At the r2SCAN level, La2Pt5Cu5 in Pmmm shows an ω_p of 4.08 eV, a square root of the mean-square Fermi velocity of 5.16 ×10⁵ m/s, a ρλ of 16.2 ×10⁻¹⁶ Ω m², a minimum plasma frequency of 3.42 eV, a Drude plasma energy (maximum over directions) of 5.14 eV and a ρλ product along the best axis of 11.1 ×10⁻¹⁶ Ω m².
At the r2SCAN level, monoclinic NiCo2 in C2/m shows a total magnetic moment per atom of 1.44 μB per atom.
According to r2SCAN, tetragonal Al4Mo2Zr in I4/mmm (remark: metallic, and in good metals electrons carry most of the heat) has a bulk-to-shear modulus ratio of 1.76, a longitudinal sound velocity v_L of 7.00 km/s, a sound velocity v_T (shear mode) of 3.98 km/s, a mean sound speed of 4.42 km/s, a characteristic Debye temperature Θ of 519 K and a minimum lattice thermal conductivity κ_min of 1.3 W m-1 K-1.
At the r2SCAN shifted to the HSE06 gap level, triclinic AuY3O6 in P-1 shows a static index of refraction (electronic only) of 2.09, an electronic contribution to the dielectric constant of 4.36, a real part of the complex refractive index at 589 nm of 2.14, a long-wavelength birefringence of 0.266, a refractive-index anisotropy at 589 nm of 0.313 and a constringence of 26.
According to r2SCAN+U, monoclinic FeMgCa2O6 in C2/m has a Ca 3d PDOS at E_F (states/eV/Ca atom) of 0.060, a Fe 3d PDOS at E_F (states/eV/Fe atom) of 0.025 and an O 2p PDOS at E_F (states/eV/O atom) of 0.64.
According to r2SCAN, rhombohedral SnFe8Hf3 in R3m has an enthalpy of formation of -0.20 eV/atom.
According to r2SCAN, cubic Hf3Si in Pm-3m has a total DOS at the Fermi energy calculated with SOC of 0.61 per eV per atom and a cohesive energy E_c including the spin-orbit interaction of 5.96 eV/atom.
At the r2SCAN level, tetragonal Ni6BaP2 in P4/mmm shows an asymptotic Curie temperature of -20 K.